First-principles data

1. rearranged form of amorphous Si<sub>3</sub>N<sub>4</sub> with F and NH, after adsorbing 6.9 HF per nm², 1.16 nm² slab cell: r2SCAN+rVV10 (remark: a rebuilt layer, which a real surface needn't reach; one patch of a glass that a learned potential made) mean Bader charge before the modification (lifted surface Si bonded to 2 F of the added atoms) 3.24 e, mean Bader charge after the modification (lifted surface Si bonded to 2 F of the added atoms) 3.35 e, mean length of the intact back bonds to N before the modification (lifted surface Si bonded to 2 F of the added atoms) 1.745 Å, mean length of the intact back bonds to N after the modification (lifted surface Si bonded to 2 F of the added atoms) 1.685 Å